First-principles data

Q: What does MS2 give for PdCuIn2 (No. 123)?
A: The DOS within ~0.2 eV of EF is 0.277 states/eV per atom and the avg. Fermi velocity vF is 9.746 10⁵ m/s.

Task: estimate the TM result for Cu3InSb2 (No. 139).
Answer: volume 18.7 Å³ per atom

Q: What does DFT-r2SCAN give for CdMg4S2Se3 (No. 160)?
A: The formation energy from the elements is -1.38 eV per atom.

Q: What does DFT-r2SCAN give for HfScAu8Zn2 (No. 2) (at 4.5 gigapascals)?
A: The a-axis lattice constant is 4.965 Å, the lattice constant b is 6.910 Å, the lattice constant c is 7.052 Å, the density is 15.78 g/cm3, the average nearest-neighbor distance is 2.745 Å and the shortest center-to-vertex distance in the Zn coordination polyhedron is 2.670 Å.

Q: What does MACE-MPA-0 (machine-learned potential) give for Ca2La4In2SO (I4/mmm)?
A: The Debye temperature from elastic constants is 242.6 K.

Q: What does DFT-PBEsol give for K4CdAs2 (No. 166)?
A: The K0 is 16 GPa.

Task: estimate the HSE06+BSE result for LiHgBiF6 (No. 143) (under uniaxial strain of +1% in the [0001] direction, other dimensions fixed).
Answer: Eb (lowest direct exciton) 1.215 eV, energy of the first bright exciton 4.426 eV and index of refraction at 589 nm (excitons included) 1.927

Q: What does r²SCAN+SOC give for Ag4Al3 (No. 71) (under biaxial strain of +2% in the (001) plane, other dimensions fixed)?
A: The DOS within ~0.2 eV of EF is 0.262 states/eV per atom.

Task: estimate the DFT-PBEsol result for AgZnAsO4 (No. 82) (-0.75% biaxial strain parallel to (001)) (remark: without LO-TO splitting).
Answer: highest optical phonon frequency at Γ 792 cm^-1

Q: What does DFT-r2SCAN give for Ag10CoNi (No. 139)?
A: The net magnetization is 0.18 μB/atom.

Task: estimate the DFT-r2SCAN result for Pt2Cu3Ni3 (Fmmm).
Answer: formation energy from the elements -0.07 eV per atom

Q: What does DFT-HSE06 give for TiSnS4 (No. 82)?
A: The calculated Eg^dir is 2.260 eV.

Task: estimate the PBEsol+DMFT result for MnSTe (No. 216).
Answer: largest long-lived d-shell local moment in the paramagnetic state 0.322 μ_B, largest unscreened (instantaneous) d-shell local moment 2.024 μ_B and mass enhancement m*/m 1.374

Q: What does r²SCAN+rVV10 give for Li2SOH2 (No. 31)?
A: The formation energy from the elements is -1.26 eV per atom.

Task: estimate the AM05 result for Zr2VAuN (No. 123).
Answer: DOS within ~0.2 eV of EF 0.761 states/eV per atom

Task: estimate the PBEsol+DMFT result for Sr2Cr3As2O2 (I-4m2) (-3% biaxial strain in the (001) plane, other dimensions held).
Answer: largest long-lived d-shell local moment in the paramagnetic state 3.609 μ_B and largest unscreened (instantaneous) d-shell local moment 3.722 μ_B

Task: estimate the DFT-r2SCAN result for Cu3Zn (No. 187).
Answer: e-ph resistivity at 300 K (I ∥ ab) 3.972 uOhm cm, phonon-limited resistivity along the c axis at 300 K 3.301 uOhm cm, electron-phonon coupling strength λ 0.257 and electron MFP at 300 K 22.43 nm

Q: What does PET-OMAD-S (machine-learned potential) give for In4BP4As (No. 119) (at 1 gigapascals)?
A: The lowest ω_opt(Γ) (< 0 if imaginary) is 41.40 cm^-1.

Task: estimate the PET-OMat-S (machine-learned potential) result for SiGe4C (No. 156) (at 6 gigapascals) (remark: without LO-TO splitting).
Answer: highest optical phonon frequency at Γ 645 cm^-1

Q: What does r²SCAN+rVV10 give for Ni2CoIn3 (No. 65) (in the unit cell of Ni2AuIn3)?
A: The calculated band gap is 0.00 eV.

Q: What does DFT-PBEsol give for CdMn2TiO6 (R3) (on the lattice of CdMn2SnO6)?
A: The net magnetization is 0.80 μB/atom.

Task: estimate the MACE-MPA-0 (machine-learned potential) result for SnGe2SiSe8 (No. 81).
Answer: formation energy from the elements -0.32 eV per atom

Task: estimate the MACE-MPA-0 (machine-learned potential) result for Mg2BeS3 (Cc) (remark: without LO-TO splitting).
Answer: highest optical phonon frequency at Γ 463 cm^-1

Q: What does DFT-r2SCAN give for Sr2AgAl (No. 38)?
A: The density is 3.905 g/cm3, the average nearest-neighbor distance is 2.974 Å, the a-axis lattice constant is 4.685 Å, the lattice constant b is 4.950 Å, the lattice constant c is 11.37 Å and the average distance from the Al site to its 2 nearest neighbors is 2.616 Å.

Q: What does DFT (LDA) give for CdHg3Zn4Te8 (No. 156) (remark: doubtful: it includes the strain energy of another functional's geometry)?
A: The formation energy from the elements is -0.24 eV per atom.

Q: What does DFT-HSE06 give for Cu4Zn2Si2Se5S3 (No. 1) (shear strain of +2.25% between the [001] and [100] directions)?
A: The calculated Eg^dir is 2.090 eV.

Task: estimate the DFT-HSE06 result for Ti3Au (No. 139) (in the unit cell of Ti3Cu).
Answer: DOS within ~0.2 eV of EF 0.834 states/eV per atom

Q: What does PBEsol+SOC give for ilmenite CoTiO3?
A: The net magnetization is 0.60 μB/atom.

Q: What does DFT-r2SCAN give for MgTiIrZn (F-43m) (remark: without LO-TO splitting)?
A: The highest optical phonon frequency at Γ is 317 cm^-1.

Q: What does DFT-HSE06 give for InGaAl4N3P3 (No. 8)?
A: The formation energy from the elements is -0.65 eV per atom.

Task: estimate the PBEsol+U result for Zr2N2O (No. 139) (remark: doubtful).
Answer: electron band mass 0.32 m_e

Task: estimate the WC result for BaSrZnAg (No. 216) (remark: without LO-TO splitting).
Answer: highest optical phonon frequency at Γ 117 cm^-1